r2SCAN+SOC predicts that Nb3 Pt2 in I4/mmm, no. 139 has a density of states within about 0.2 eV of the Fermi energy of 0.742 states/eV per atom. rev-vdW-DF2 predicts that Br1 P1 Pb1 Sr1 in R3m, no. 160 (+1.5% uniaxial strain along [1-100]) has a harmonic mean of the directional hole effective masses of 0.745 mₑ, a strain energy of 0.961 meV atom⁻¹ and a uniaxial stress (+ tensile, − compressive) of 0.695 GPa. r2SCAN gives Co1 Fe1 Zn1 in P3m1, no. 156 a calculated band-gap energy of 0.0 eV. MACE-MPA-0 (machine-learned potential) predicts that Mn4HgGaC2 in P-6m2 has an elastic stiffness constant C44 of 58.83 GPa, a polycrystalline Poisson's ratio ν (Hill average) of 0.255, a polycrystalline P-wave velocity of 4.910 km/s, a shear sound speed (polycrystalline) of 2.817 km/s and a θD from the mean sound velocity of 408.1 K. PBEsol predicts that MgB2O4 in I4/m has a total (electronic + ionic) dielectric constant of 8. r2SCAN predicts that TiCu3Al2 in P63/mmc has a ΔEf of -0.3 eV atom⁻¹. rev-vdW-DF2 predicts that Ge1 Mo2 Se6 in C2/m, no. 12 has a cell volume per atom of 22 A^3/atom. PBEsol predicts that Pd3 Zr1 in Pm-3m, no. 221 (on the lattice of YPd3) (remark: doubtful: differences from other cells or methods may come from unequal k-meshes, smearings or other settings) has a Voigt–Reuss–Hill shear modulus of 69.42 GPa, an isotropic Young's modulus in the Voigt–Reuss–Hill (VRH) scheme of 178.8 GPa, an elastic stiffness constant C11 of 216.1 GPa, an elastic stiffness constant C12 of 103.0 GPa and an elastic stiffness constant C44 of 79.63 GPa.